When Mg/Ta co-substituted wurtzite GaN with cation-site fractions of 33.3% Mg and 16.7% Ta (zero stress, single Ga$_{24}$Mg$_{16}$Ta$_8$N$_{48}$ SQS, lowest-energy unconstrained switching path found, 48 f.u. reversed) is calculated with HSE06 on r²SCAN+rVV10 geometries, the calculated band gap (at the transition state) is 2.7 eV.
When the pseudomorphic Co_2ML/Cu(100) surface is calculated with PBEsol (remark: the added element's arrangement is assumed), the d-band centre of top-layer Co relative to the Fermi level is -1.38 eV.
We ran scalar-relativistic r²SCAN on a free pair of neutral scandium and tungsten atoms (lowest-energy spin-unrestricted solution found) and found that its net number of unpaired spins (0.7 Å apart) is 1, its net number of unpaired spins (0.8 Å apart) is 1, its net number of unpaired spins (0.9 Å apart) is 1, its net number of unpaired spins (1 Å apart) is 1, its net number of unpaired spins (1.1 Å apart) is 1 and its net number of unpaired spins (1.2 Å apart) is 1.
When the decomposition of surface-bound SiH$_3$SiH to surface-bound SiH$_3$ and SiH on silicon-terminated Mo$_3$Si(110) is calculated with rev-vdW-DF2, the Si-Si distance in the transition state (breaking bond) is 3.71 Å, the magnitude of the transition state's imaginary frequency (rigid slab) is 108 cm-1, the net Bader charge on the adsorbate in the transition state is -0.30 e and the zero-point correction to the forward barrier is -0.02 eV.
When the aqueous equilibrium [VOF3(H2O)2] + HF ⇌ [VOF3(HF)(H2O)] + H2O is calculated with PBE0-D3(BJ)/SMD//B3LYP-D4 with no outer waters (remark: not checked against measurements, and ωB97M-V/SMD's mean absolute error on binding constants is 8.1 log units), the log10 of the equilibrium constant at 25 °C is -2.8.
We ran HSE06 on interstitial oxygen in low-density amorphous InGaZnO$_4$ (5.24 g/cm³) (per-site values, averaged) (remark: a learned potential made the glass; not checked against measurements, and a related check on crystals missed) and found that its transition level above valence band (0/-2) is 1.46 eV.
We ran rev-vdW-DF2//r²SCAN+rVV10 on the reaction O-H* + MoO2Br2 → O-MoO2Br* + HBr at a full inhibitor layer of bis(dimethylamino)dimethylsilane (bound by SiMe2(NMe2)2 + H* → SiC4H12N* + C2H7N; 1.8 per nm²), less one molecule per cell, on OH-terminated amorphous Al$_2$O$_3$ (7.2 OH nm⁻²) (slab cell with a surface area of 1.11 nm²) (remark: not checked against measurements; one patch of a glass that a learned potential made; the slab has a lower form) and found that its transition-state energy (relative to the separated reactants) is -0.59 eV, its activation barrier (from the adsorbed state) is 0.64 eV, its shift of the transition-state energy by the inhibitor (inhibited less uninhibited surface, each at its best site) is 0.16 eV, its reaction energy (from the separated reactants to the adsorbed products) is -1.06 eV and its reaction energy (from the separated reactants to the separated products) is -0.72 eV.
We ran r2SCAN on H trapped at a vacancy of C in Ta$_2$C (P-3m1, No. 164) (nearest neighbors of H: 6 Ta) and found that its Bader charge of H is -0.71 e and its Bader volume of H is 5.3 Å³.
When GeCl4 adsorbed on methylated a-SiO$_2$ representing SiOCH, with surface densities of 2.8 nm⁻² for Si-CH$_3$ and 1.4 nm⁻² for OH (supercell area 1.45 nm², p$_{gas}$ = 10 Pa) is calculated with transition-state theory on rev-vdW-DF2//r²SCAN+rVV10 (remark: not checked against measurements; one patch of a glass that a learned potential made; the slab may have a lower form), the log10 of the equilibrium fractional coverage by the intact molecule, ignoring reactions (250 °C) is -8.6.
When a free pair of neutral yttrium and rhodium atoms (energetically most favorable electronic state identified) is calculated with scalar-relativistic r²SCAN, the energy of the next electron configuration found above the lowest (0.3 Å apart) is 0.53 eV, the energy of the next electron configuration found above the lowest (0.35 Å apart) is 0.12 eV, the energy of the next electron configuration found above the lowest (0.4 Å apart) is 0.49 eV, the energy of the next electron configuration found above the lowest (0.45 Å apart) is 0.04 eV, the energy of the next electron configuration found above the lowest (0.5 Å apart) is 0.05 eV and the energy of the next electron configuration found above the lowest (0.6 Å apart) is 0.39 eV.
When Si (Fd-3m, No. 227) (relaxed [100] tensile loading at a fixed hydrostatic pressure of 8 GPa, with the pressurized crystal as the stress and strain reference) is calculated with r2SCAN (remark: past the first instability in r2SCAN), the stiffness of the softest long-wavelength acoustic wave (at 22.5% tensile strain) is -5.4 GPa.
We ran RPBE//r²SCAN+rVV10 on an inhibitor layer of benzaldehyde (bound by benzaldehyde → C7H5O* + ½ H2) on Ru (0001), bare (slab cell with a surface area of 1.57 nm²) (remark: r2SCAN+rVV10 missed its lab check on layers' densities and losses) and found that its saturation coverage (until sites run out or further molecules gain over 2.0 eV less than the first) is 3.2 molecules per nm².
When the gas-phase abstraction Cu(iPr-amd) + H → Cu(CH3CH(CH3)NC(CH3)NC(CH3)CH3) + H2 (iPr-amd: N,N'-diisopropylacetamidinate) is calculated with transition-state theory with Eckart tunneling on PW6B95-D3(BJ)//ωB97X-D3(BJ) (remark: not checked against measurements; in ωB97M-V at 300 °C it's limited by collisions, so only an upper bound; overstated, as the saddle lies below the reactants), the log10 of the rate constant in cm³ molecule⁻¹ s⁻¹ (100 °C, high-pressure limit) is -8.7, the log10 of the rate constant in cm³ molecule⁻¹ s⁻¹ (200 °C, high-pressure limit) is -8.6, the log10 of the rate constant in cm³ molecule⁻¹ s⁻¹ (300 °C, high-pressure limit) is -8.6 and the log10 of the rate constant in cm³ molecule⁻¹ s⁻¹ (400 °C, high-pressure limit) is -8.5.
When electron-impact cracking of BFI$_2$ gas to BI$_2$⁺ + F + 2e⁻ is calculated with ωB97M-V//ωB97X-D3(BJ) (remark: not checked against measurements), the thermochemical threshold energy at 0 K is 13.75 eV.
We ran rev-vdW-DF2 on substitutional Al at a lattice site 4.5 Å below the stepped Rh(211) surface (remark: this method missed its lab check on pure metals) and found that its substitution energy (Al taken from solid Al, Rh returned to solid Rh) is -1.64 eV.
When the gas-phase reaction GeMe3(StBu) → GeMe3 + StBu is calculated with a collision-limit estimate on ωB97M-V//PBE0-D3(BJ) (remark: not checked against measurements), the log10 of an upper bound on the high-pressure rate constant in s⁻¹ (200 °C) is -16.8, the log10 of an upper bound on the high-pressure rate constant in s⁻¹ (300 °C) is -10.5 and the log10 of an upper bound on the high-pressure rate constant in s⁻¹ (400 °C) is -6.0.
When the gas-phase reaction Ag(hfac)(PEt3) → Ag(hfac) + PEt3 (hfac: hexafluoroacetylacetonato) is calculated with a collision-limit estimate on r²SCAN-D4//PBE0-D3(BJ) (remark: not checked against measurements), the log10 of an upper bound on the high-pressure rate constant in s⁻¹ (200 °C) is -3.6, the log10 of an upper bound on the high-pressure rate constant in s⁻¹ (300 °C) is 0.4 and the log10 of an upper bound on the high-pressure rate constant in s⁻¹ (400 °C) is 3.1.
When oxygen-vacancy–nitrogen complex near the interface of an amorphous SiO$_2$ film on amorphous InGaZnO$_4$ (1.2 angstroms inside the InGaZnO$_4$ (amorphous) from interface 2) is calculated with HSE06 (remark: one site in one model), the net spin moment (charge state +2) is 1 μB, the length of the N atom's shortest bond, to O (charge state +2) is 1.333 Å, the intrinsic atomic orbital (IAO) charge of the N atom (charge state +2) is -0.27 e and the largest Hirshfeld spin of one atom, on N (charge state +2) is 0.67 μB.
When near-interface N vacancy in Si$_4$O$_5$N$_2$/Si(001) (3.4 Å from interface 1 in a-Si$_4$O$_5$N$_2$, coordinated by 3 Si) is calculated with r2SCAN (remark: one site in one model; the defect moves or rebonds away from this site; includes a wider rearrangement of the stack; the same calculation in HSE06 missed its lab check), the transition level above valence band of Si (+1/0) is 0.65 eV.
We ran HSE06-D3(BJ)//r²SCAN+rVV10 on the reaction [C4H10O3P]H* + Hf(NMe2)4 → [C4H10O3P]Hf(NMe2)3* + HNMe2 (Hf(NMe2)4 = tetrakis(dimethylamido)hafnium) at a full inhibitor layer of butylphosphonic acid (bound by BuPO3H2 + OH* → PC4H10O3* + H2O; 4.5 per nm²) on hydroxylated monoclinic ZrO$_2$(-111) with 4.5 bridging OH nm⁻² (slab cell with a surface area of 1.33 nm²) (remark: not checked against measurements; a product has no bond to the surface, and might desorb; other bonds change too; the reference layer relaxed to a lower form; the separated products may be too high) and found that its reaction energy (from the separated reactants to the separated products) is -0.82 eV.
We ran PBE0-D3(BJ) on gaseous FeI3 and found that its dipole moment is 0.00 D, its HOMO energy is -7.52 eV, its calculated HOMO-LUMO gap is 2.97 eV, its zero-point energy is 5.6 kJ/mol, its standard entropy at 298 K is 391 J/(mol K) and its harmonic wavenumber of the strongest infrared band is 310 cm-1.
When t-HfO$_2$ (space group P42/nmc) co-doped with 6.25% Y and 3.12% Si on cation sites plus 1.56% compensating V_O per O site (unstressed, disorder represented by a single Hf$_{29}$Y$_2$SiO$_{63}$ quasirandom cell) is calculated with r²SCAN+rVV10, the mean Born effective charge of Y is 3.97 e, the mean Born effective charge of Hf is 5.22 e, the mean Born effective charge of Si is 3.74 e and the mean Born effective charge of O is -2.59 e.
We ran HSE06 (relaxed in HSE06) + transition-state theory with r²SCAN prefactors on an O vacancy in amorphous In-Ga-Zn oxide (In:Ga:Zn = 1:3:6) (154-atom sample no. 7) (remark: a learned potential made the glass; not checked against measurements) and found that its activation energy of the defect's diffusivity (charge +2, 100 to 400 °C) is 1.88 eV and its log10 of the diffusivity's Arrhenius prefactor in cm²/s (charge +2, 100 to 400 °C) is -1.9.
We ran detailed balance with unit sticking on RPBE//rev-vdW-DF2 on atomic I adsorbed on Si-terminated C54-TiSi2(111) (remark: the same calculation in rev-vdW-DF2 missed its lab check on binding energies) and found that its log10 of the desorption rate constant in s⁻¹ (200 °C) is -6.7, its log10 of the desorption rate constant in s⁻¹ (300 °C) is -3.1 and its log10 of the desorption rate constant in s⁻¹ (400 °C) is -0.6.